Task: estimate the TASK on r2SCAN geometries result for ZnO (P63mc) with Sc on 1.39% of the Zn sites (5.9×10²⁰ cm⁻³) (periodic array of neutral dopants, at the undoped r2SCAN lattice, no spin-orbit coupling) (remark: not checked against measurements).
Answer: center of gravity of the scandium d level in the conduction band referenced to the valence band maximum 5.24 eV, bottom of the Sc d level in the conduction band, measured from the valence band maximum 5.14 eV, E_top − E_VBM for the Sc d level in the conduction band 5.27 eV, filling fraction of the Sc d band within the conduction band 0.0 % and Sc-projected weight of the Sc d resonance in the conduction band 80 %